scalar-relativistic r2SCAN predicts that the Ti + Nb system (two neutral atoms in free space) (lowest electronic state found, classical scattering by the repulsive part of the potential, by centre-of-mass energy) (remark: not checked against measurements) has a transport cross section at 100 eV of 3.73 Å², a transport cross section at 300 eV of 2.39 Å², a transport cross section at 1000 eV of 1.32 Å² and a transport cross section at 3000 eV of 0.656 Å².

RPBE//r2SCAN+rVV10 gives the reaction GeH4(g) + H* → GeH3* + H2(g) (exchange with a surface group; the molecule's H atom bonds to the surface group's H atom, and the rest of the molecule stays on the surface) at a surface Ga atom on GaN(0001):H (H on three top atoms in four, 1.05 nm² cell) (remark: not checked against measurements) a ΔE_ads before reaction (negative if bound) of -0.06 eV, an E(separated products) − E(separated reactants) of -0.01 eV, a ΔE_rxn from the separated reactants to the adsorbed products, prior to desorption of 0.02 eV and an energy required to desorb the gaseous product of -0.03 eV.

r2SCAN on HSE06 geometries predicts that Ir(Ga) in GaInO4Zn [P2/m, #10] (Ga and Zn ordered in rows, charge +1, spin 1/2, about Cs symmetry, nucleus: O with 1 Ir at 2.01 Å and 3 In at 2.21 to 2.29 Å, 2.01 Å from the atom with the most spin) has a nuclear quadrupole coupling constant of ¹⁷O of -4.20 MHz and a site spin magnetisation (Voronoi-cell integration) of 0.013 electrons.

r2SCAN+rVV10 gives silicon-doped Hf0.5Zr0.5O2 in the polar Pca2_1 phase, Si on 6.25% of cation sites ((001) film at -3% biaxial strain, one quasi-random Hf15Zr15Si2O64 cell) an effective coordination number (ECN) of Si of 4.6, an average bond distance of Si to its bonded neighbors of 1.740 angstrom, an effective coordination number (ECN) of Hf of 6.7, an average bond distance of Hf to its bonded neighbors of 2.109 angstrom, an effective coordination number (ECN) of Zr of 6.6 and an average bond distance of Zr to its bonded neighbors of 2.122 angstrom.